First-principles data

- bare a-HfO₂, surface Hf atom (bonded to 5 O, and to O of the adsorbate; 1.9 Å below the adsorbate-free surface's top heavy atom) beside reacted H2O (split into OH (on Hf) and H (on O)), at a coverage of 0.84/nm²: r2SCAN ΔSCF on r2SCAN+rVV10 geometries (remark: its lab check passed, but had no case like this; one small patch, and a learned potential made the glass; other products may be lower; less sure for a transition metal in a compound) ΔEB(Hf 4f7/2) relative to the substrate line -0.10 eV, Hf 4f7/2 initial-state shift vs. the substrate line -0.26 eV, core-hole screening contribution to the Hf 4f7/2 BE shift relative to the substrate signal 0.16 eV